diffusion of the Al vacancy along the Σ9 (221)[1-10] symmetric tilt grain boundary in CsCl-type NiAl
functional: PBEsol
remark: not checked against measurements
E<sub>segr</sub> vs the same defect in bulk NiAl (<0 = bound): -0.28 eV